formula & system & method & remark & result \\
\hline
(101)-oriented α-cristobalite SiO₂ with 4.9 × 10¹⁴ surface Cl atoms/cm² & C atom (in CH3; bonded to 3 H, and to Si of the surface) of reacted AlMe2Cl (split into CH3AlCl2 (with Cl from the slab, on Cl) and CH3 (on Si)), coverage = 0.61/nm2 & r²SCAN on r²SCAN+rVV10 geometries & other products may be lower & ground-state QTAIM charge of C -0.79 e; Bader charge on core-ionised C, counting the hole's positive charge -1.45 e; adsorbate Bader electron gain in the core-hole state (overstates charge transfer) 0.22 \\
amorphous Al₂O₃ surface at a coverage of 7.2 OH per nm² & C atom (in a molecule with no bond to the surface; bonded to 2 C and F; one of 2 alike) of intact adsorbed hexafluorobutadiene, coverage = 0.90/nm2 & r²SCAN on r²SCAN+rVV10 geometries & one small patch, and a learned potential made the glass; the surface is metastable, as it has a lower form & ground-state QTAIM charge of C 0.90 e; Bader charge on core-ionised C, counting the hole's positive charge -0.53 e; adsorbate Bader electron gain in the core-hole state (overstates charge transfer) 0.09; spread of the C 1s initial-state shifts across like atoms (highest minus lowest) 0.24 eV \\
4H-silicon carbide & Sc–F defect pair (Sc_Si–Fᵢ), 4H polytype, charge -2, on the Si site with 4 C at 1.88 to 1.89 Å, atom: C with 3 Si at 1.77 to 1.87 Å, 1 Sc at 2.15 Å and 1 F at 2.25 Å, 2.1 Å from the defect & r²SCAN & - & C Bader charge q (ground state) -2.59 e; defect-induced change in the Bader charge on carbon 0.14 e \\
β-Si₃N₄(0001) surface with 6.0 F and 6.0 NH per nm² & C atom (bonded to H, O and 2 C) of intact adsorbed AlMe2(OiPr), coverage = 0.67/nm2 & r²SCAN on r²SCAN+rVV10 geometries & at best metastable, as a reacted form is lower & ground-state QTAIM charge of C 0.66 e; Bader charge on core-ionised C, counting the hole's positive charge -0.53 e; adsorbate Bader electron gain in the core-hole state (overstates charge transfer) 0.06 \\